Computed values

Task: estimate the PBEsol on HSE06 geometries result for the Y-Zn pair (Y_Al–Zn_Al) in alpha-alumina [R-3c, No. 167] (charge +1, spin 1, about C1 symmetry, nucleus: Al with 6 O at 1.83 to 2.01 Å, 1.89 Å from the atom with the most spin) (remark: the isotropic part lacks core polarization).
Answer: ²⁷Al Fermi contact coupling A_iso -9.16 MHz and ²⁷Al anisotropic hyperfine constant b (A∥ = a + 2b) 0.38 MHz

Task: estimate the HSE result for Mg on Al's site next to S on N's site in wurtzite AlN [P63mc] (charge +1, spin 1/2, about Cs symmetry, nucleus: Al with 4 N at 1.87 to 1.90 Å, 4.63 Å from the atom with the most spin, mean of 2 alike) (remark: the isotropic part lacks core polarization).
Answer: ²⁷Al Fermi contact coupling A_iso -1.60 MHz and ²⁷Al anisotropic hyperfine constant b (A∥ = a + 2b) 1.11 MHz

Task: estimate the PBEsol on HSE06 geometries result for the Al-Na pair (Al_Si–Na_i) in alpha-quartz silica [P3221, No. 154] (charge -1, spin 1/2, about C1 symmetry, nucleus: Al with 4 O at 1.71 to 1.78 Å, part of the defect, 3.24 Å from the atom with the most spin) (remark: this charge is never the stable one; the isotropic part lacks core polarization).
Answer: ²⁷Al Fermi contact coupling A_iso 3.15 MHz and ²⁷Al anisotropic hyperfine constant b (A∥ = a + 2b) -0.26 MHz